gas-phase dissociation Ge(NMe2)2 → Ge(NMe2) + NMe2 by PBE0-D3(BJ)//ωB97X-D3(BJ) (remark: not checked against measurements) → bond dissociation energy at 0 K 2.77 eV
gas-phase dissociation HfCl3(OSiMe3) → HfCl2(OSiMe3) + Cl by ωB97M-V//ωB97X-D3(BJ) (remark: not checked against measurements) → bond dissociation energy at 0 K 5.33 eV
gas-phase dissociation LaCl2(OiPr) → LaCl2 + OiPr by B2GP-PLYP-D3(BJ)//ωB97X-D3(BJ) (remark: not checked against measurements) → bond dissociation energy at 0 K 5.05 eV
gas-phase dissociation YH(OEt)2 → Y(OEt)2 + H by r2SCAN-D4//ωB97X-D3(BJ) (remark: not checked against measurements) → bond dissociation energy at 0 K 2.79 eV
gas-phase dissociation AsH2Ph → AsH2 + Ph by CCSD(T)//ωB97X-D3(BJ) (remark: not checked against measurements) → bond dissociation energy at 0 K 3.11 eV
H atom loss from gaseous MnH(CO)5 to form Mn(CO)5 by r2SCAN-D4//ωB97X-D3(BJ) (remark: not checked against measurements) → bond dissociation energy at 0 K 2.74 eV
unimolecular gas-phase decomposition of TiCl(OH) to TiCl + OH by r2SCAN-D4//ωB97X-D3(BJ) (remark: not checked against measurements) → bond dissociation energy at 0 K 5.17 eV
gas-phase dissociation WMe5 → WMe4 + CH3 by B2GP-PLYP-D3(BJ)//ωB97X-D3(BJ) (remark: not checked against measurements) → bond dissociation energy at 0 K 1.77 eV
F atom loss from gaseous POF3 to form POF2 by ωB97M-V//ωB97X-D3(BJ) (remark: not checked against measurements) → bond dissociation energy at 0 K 6.05 eV
I atom loss from gaseous IrI(CO)2 to form Ir(CO)2 by PBE0-D3(BJ)//ωB97X-D3(BJ) (remark: not checked against measurements; includes a large, rough spin-orbit shift) → bond dissociation energy at 0 K 2.91 eV
CN–CN bond cleavage in gas-phase C2N2, parent molecule: cyanogen by ωB97M-V//ωB97X-D3(BJ) (remark: not checked against measurements; unsure, as CCSD(T) disagrees) → bond dissociation energy at 0 K 6.36 eV
O atom loss from gaseous TaO2Cl to form TaOCl by ωB97M-V//ωB97X-D3(BJ) (remark: not checked against measurements; a ground state's spin is unsure; spin-contaminated; lacks the spin-orbit correction) → bond dissociation energy at 0 K 6.86 eV
unimolecular gas-phase decomposition of AlH3(CO) to AlH3 + CO by ωB97M-V//ωB97X-D3(BJ) (remark: not checked against measurements) → bond dissociation energy at 0 K 0.39 eV
the gas-phase dissociation TeCl(SMe) → Te(SMe) + Cl by B2GP-PLYP-D3(BJ)//ωB97X-D3(BJ) (remark: not checked against measurements) → bond dissociation energy at 0 K 2.54 eV
the gas-phase dissociation VOBr → VO + Br by ωB97M-V//ωB97X-D3(BJ) (remark: not checked against measurements) → bond dissociation energy at 0 K 3.83 eV
the gas-phase dissociation Co(O)H2 → CoH2 + O by r2SCAN-D4//ωB97X-D3(BJ) (remark: not checked against measurements; the double hybrid and the other functionals disagree; a species has a lower, rearranged form; the neutral has a lower form) → bond dissociation energy at 0 K 4.00 eV